## CH$_{3}$CH$_{2}$C(O)CHCHCCH adsorbed on the Mo(110) surface
rev-vdW-DF2 results
smallest bond length between C of the adsorbate and Mo of the surface: 2.12 Å
smallest bond length between O of the adsorbate and Mo of the surface: 2.15 Å
largest C-C bond length inside the adsorbate: 1.53 Å
C-O bond length of the adsorbed species: 1.43 Å

## gas-phase reaction MnCp(CO)2(thf) → MnCp(CO)(thf) + CO, thf: tetrahydrofuran
a collision-limit estimate on ωB97M(2)//PBE0-D3(BJ) results
remark: not checked against measurements; far from the other functionals; a ground state's spin is unsure
maximum possible log10 k∞ at 200 °C, k∞ in s⁻¹: -17.1
maximum possible log10 k∞ at 300 °C, k∞ in s⁻¹: -10.5
maximum possible log10 k∞ at 400 °C, k∞ in s⁻¹: -5.9

## two-atom system of uncharged K and Mo in free space, lowest electronic state found, head-on collision, by centre-of-mass energy
scalar-relativistic PBE0 results
remark: not checked against measurements
minimum internuclear distance at a collision energy of 1000 eV: 0.564 Å
minimum internuclear distance at a collision energy of 3000 eV: 0.3861 Å

## P21/c HfO$_{2}$ co-doped with 3.12% Sc on the cation sublattice and 1.56% F on the anion sublattice, stress-free, one quasi-random Hf31ScO63F cell
r²SCAN results
remark: not checked against measurements
total energy relative to the ferroelectric orthorhombic phase (Pca21): -60.6 meV per formula unit

## silicon substituted for nickel at the (111) twin boundary in MnP-structured NiSi, one antisite atom per 1.14 nm²
r²SCAN results
remark: not checked against measurements; the cut leaves faces that lie above the crystal's plain ones
change in interfacial cohesion per antisite atom from the Rice-Wang thermodynamic model (negative = embrittling), antisite atom relaxed to its most stable site on either fracture surface: -1.86 eV
ΔW$_{sep}$ per area (antisite at its most stable site on either fracture surface): -0.26 J m⁻²
E$_{seg}$^FS, antisite from bulk NiSi to its most stable site on either fracture surface (negative = binding): -3.18 eV

## gas-phase ion-pair formation e⁻ + nPr → CH3CH2CH⁺ (rearranged) + H⁻ + e⁻, parent molecule: propyl radical
PBE0-D3(BJ)//ωB97X-D3(BJ) results
remark: not checked against measurements
thermodynamic threshold (T = 0 K): 10.28 eV

## Ru at the Cu Σ11 (332) symmetric tilt GB with [1$\bar{1}$0] tilt axis (fcc), substituting for Cu 1.4 Å from the boundary plane, one solute atom per 1.20 nm²
r²SCAN results
remark: this method missed its lab check
segregation energy relative to a substitutional site in bulk Cu (negative = favorable segregation): 0.04 eV

## O-site N dopant in low-density a-InGaZnO$_{4}$ (4.75 g/cc), at an O site originally bonded to Ga at 1.82 Å, In at 2.07 Å, In at 2.17 Å
HSE results
remark: a learned potential made the glass; not checked against measurements, and a related check on crystals missed; one site in one model
(1−/1+) transition level above the valence band: 1.67 eV

## reaction SiH(CH=CH2)(g) + e⁻ → SiH(g) + C$_{2}$H$_{3}$⁻(g)
B2GP-PLYP-D3(BJ)//ωB97X-D3(BJ) results
remark: not checked against measurements
thermodynamic threshold (T = 0 K): 2.99 eV

## adlayer of ScCp on Sc/Si-terminated ScSi(010) (axes c < a < b), 1.16 nm² cell
optB88-vdW//rev-vdW-DF2 results
remark: not checked against measurements
mean reaction energy per adsorbate for forming the adlayer from Sc(s), CH$_{4}$(g) and H$_{2}$(g), at 0.9 nm⁻²: 4.44 eV
mean reaction energy per adsorbate for forming the adlayer from Sc(s), CH$_{4}$(g) and H$_{2}$(g), at 3.4 nm⁻²: 3.70 eV
mean reaction energy per adsorbate for forming the adlayer from Sc(s), CH$_{4}$(g) and H$_{2}$(g), at 4.3 nm⁻²: 3.73 eV

## Al2Sc (Fd-3m), interstitial O
GGA-PBEsol results
remark: not checked against measurements
formation energy above that of the most favorable O site, at the Al-rich extreme where the formation energy of a native defect falls to zero: 0.00 eV
formation energy above that of the most favorable O site, at the Sc-rich extreme where the formation energy of a native defect falls to zero: 0.00 eV
formation energy relative to the most stable O site, at the midpoint of the chemical potential range: 0.00 eV

## F on O's site in amorphous In2O3, at an O site originally bonded to In at 2.09 Å, In at 2.14 Å, In at 2.21 Å, In at 2.27 Å, Fermi level at the conduction band minimum, against ½F2 and ½O2
HISS results
remark: a learned potential made the glass; not checked against measurements; one site in one model
formation energy in charge state +1: -1.22 eV

## gas-phase dissociation PdCp(allyl) → Pd(allyl) + Cp
B2GP-PLYP-D3(BJ)//ωB97X-D3(BJ) results
remark: not checked against measurements
bond dissociation energy D_0: 3.47 eV

## two-atom system of uncharged Kr and Tc in free space, lowest electronic state found, head-on collision, by centre-of-mass energy
scalar-relativistic Hartree-Fock results
remark: not checked against measurements
minimum internuclear distance at a collision energy of 1000 eV: 0.645 Å
minimum internuclear distance at a collision energy of 3000 eV: 0.4627 Å

## fluorinated α-Al$_{2}$O$_{3}$ (0001) surface with an F coverage of 15.3 nm⁻², ligand transfer F* + TiCl4 → Cl* + TiFCl3, which hands Cl to a top Al atom (originally bonded to 3 O and 3 F), 1.37 nm² cell
rev-vdW-DF2//r²SCAN+rVV10 results
remark: not checked against measurements
E$_{ads}$ of the reactant prior to reaction (more negative = stronger binding): -0.28 eV
reaction energy with the surface in its lowest-energy configuration found, separated reactants to separated products: 0.90 eV

## gaseous Zn(NEt2), name: (diethylamido)zinc
binary-encounter-Bethe (BEB) theory on Hartree-Fock orbitals with an ωB97M-V threshold results
remark: not checked against measurements
σ$_{max}$ (total electron-impact ionization): 16.0 Å²
electron impact energy at maximum σ$_{ion}$: 76 eV